Calculated properties

crystal & symmetry & theory & remark & B/G & longitudinal elastic wave velocity (v$_l$) [km/s] & sound velocity v$_T$ (shear mode) [km/s] & average speed of sound [km/s] & θ$_D$ [K] & lower limit of lattice thermal conductivity [W/m-K] \\
\hline
MnRh$_6$Ga$_5$ & Cmmm & r2SCAN meta-GGA & metallic, and in good metals electrons carry most of the heat & 2.28 & 5.63 & 2.96 & 3.31 & 413 & 1.1 \\
LaPtZn$_2$Al & Imm2 & r2SCAN meta-GGA & metallic, and in good metals electrons carry most of the heat & 3.46 & 3.94 & 1.80 & 2.03 & 224 & 0.58 \\
TaNi$_4$P$_2$ & P4$_2$/mnm & r2SCAN meta-GGA & metallic, and in good metals electrons carry most of the heat & 2.62 & 6.01 & 3.02 & 3.39 & 447 & 1.3 \\
LuInO3 & P63cm & r2SCAN meta-GGA & - & 2.54 & 5.53 & 2.81 & 3.15 & 393 & 1.1 \\